First-principles data

compound  space group  theory  result
Sc8Pd2Pt  C2/m  DFT-r2SCAN  number of electrons in occupied 3d states per Sc atom 1.8; scandium 3d band centre (filled states only, Fermi level at zero) -1.45 eV; number of electrons in occupied 4d states per Pd atom 9.2; palladium 4d band centre (filled states only, Fermi level at zero) -3.66 eV; number of electrons in occupied 5d states per Pt atom 8.9; platinum 5d band centre (filled states only, Fermi level at zero) -4.03 eV
KAgCeCl6  P-31c  r2SCAN+rVV10  number of electrons in occupied 3p states per K atom 6.0; occupied K 3p band center relative to the valence band maximum -11.96 eV; number of electrons in occupied 4d states per Ag atom 9.9; occupied Ag 4d band center relative to the valence band maximum -1.59 eV; number of electrons in occupied 5d states per Ce atom 1.9; number of electrons in occupied 4f states per Ce atom 1.0
ordered NbW0.5Mo0.5  F-43m  DFT-r2SCAN  number of electrons in occupied 4d states per Nb atom 4.3; niobium 4d band centre (filled states only, Fermi level at zero) -2.01 eV; number of electrons in occupied 5d states per W atom 4.8; tungsten 5d band centre (filled states only, Fermi level at zero) -2.19 eV; number of electrons in occupied 4d states per Mo atom 5.2; molybdenum 4d band centre (filled states only, Fermi level at zero) -2.21 eV
RhVO4  Pnc2  DFT-r2SCAN  number of electrons in occupied 4d states per Rh atom 7.2; occupied Rh 4d band center relative to the valence band maximum -3.13 eV; number of electrons in occupied 3d states per V atom 2.9; occupied V 3d band center relative to the valence band maximum -5.00 eV; number of electrons in occupied 2p states per O atom 4.8; occupied O 2p band center relative to the valence band maximum -4.88 eV
HfMn4Sn  F-43m  DFT-r2SCAN  number of electrons in occupied 5d states per Hf atom 3.3; hafnium 5d band centre (filled states only, Fermi level at zero) -2.32 eV; number of electrons in occupied 3d states per Mn atom 5.8; manganese 3d band centre (filled states only, Fermi level at zero) -2.61 eV; number of electrons in occupied 5s states per Sn atom 1.4; tin 5s band centre (filled states only, Fermi level at zero) -8.55 eV
LiLaNp2O8  Cmmm  r2SCAN+U  number of electrons in occupied 5f states per Np atom 3.6; occupied Np 5f band center relative to the valence band maximum -1.55 eV; number of electrons in occupied 2p states per O atom 4.5; occupied O 2p band center relative to the valence band maximum -2.27 eV
Nb2Ru2In  Cmcm  DFT-r2SCAN  number of electrons in occupied 4d states per Nb atom 4.1; niobium 4d band centre (filled states only, Fermi level at zero) -2.82 eV; number of electrons in occupied 4d states per Ru atom 7.3; ruthenium 4d band centre (filled states only, Fermi level at zero) -2.88 eV; number of electrons in occupied 5s states per In atom 1.0; indium 5s band centre (filled states only, Fermi level at zero) -7.05 eV
LaNiSn  C2/m  DFT-r2SCAN  number of electrons in occupied 5d states per La atom 2.2; lanthanum 5d band centre (filled states only, Fermi level at zero) -2.41 eV; number of electrons in occupied 4f states per La atom 0.2; lanthanum 4f band centre (filled states only, Fermi level at zero) -1.69 eV; number of electrons in occupied 3d states per Ni atom 8.9; nickel 3d band centre (filled states only, Fermi level at zero) -2.01 eV